MACE-MPA-0 (machine-learned potential) run on LaY2O4 (Cmcm), -0.75% biaxial strain in the (001) plane finished: mean atomic volume = 15.0 A^3/atom
DFT-PBEsol run on Hf2ZrTiO8 (P-42m), -0.5% biaxial strain in the (001) plane finished: lowest zone-centre optic mode frequency (negative when imaginary) = 101.3 cm-1, one-third of the trace of the high-frequency dielectric tensor = 5.653, static refractive index n(0) averaged over directions = 2.378, birefringence Δn (n_e − n_o) = -0.002
DFT-HSE06 run on AgNiI4 (C2), +1.5% shear, axes [010] and [100] finished: theoretical E_g = 0.82 eV
DFT-r2SCAN run on Zr3MnAl3Si2 (P-62m) finished: bulk modulus B = 136 GPa
DFT-r2SCAN run on CaCoCuSi2 (I-4m2) (remark: doubtful: a missing or small moment may come from starting with too little spin, or none) finished: bulk modulus B = 112 GPa
PBEsol+DMFT run on Ni2AgCu2 (I4mm) finished: largest lasting magnetic moment of any d shell in the paramagnetic regime = 0.317 μ_B, maximum equal-time d-shell moment = 1.012 μ_B, ratio of the quasiparticle effective mass to the band mass = 2.110
WC run on LaPdCuLi (R3m) (remark: doubtful: it includes the strain energy of another functional's geometry) finished: ΔH_f = -0.34 eV atom⁻¹
SevenNet-l3i5 (machine-learned potential) run on Li2TaO3 (C2/c) finished: ΔH_f = -2.34 eV atom⁻¹
DFT-HSE06 run on SiSb4Te7 (P-3m1), biaxial ε_∥ = -1.2%, (0001) plane finished: theoretical E_g = 0.48 eV
HSE06+D3(BJ) run on C18H4Cl4As4S4 (P-1), +1.5% [001] uniaxial strain (remark: doubtful) finished: harmonic average of the effective mass of holes over crystal directions = 2.325 m₀
DFT-PBEsol run on W3TaS6Se2 (P3m1) (remark: doubtful: it includes the strain energy of another functional's geometry) finished: ΔH_f = -0.90 eV atom⁻¹
mBEEF run on ordered Sc2Ni3Sn0.5Ge1.5 (Pm) finished: electronic density of states near the Fermi level (within about 0.4 eV) = 0.619 states/eV per atom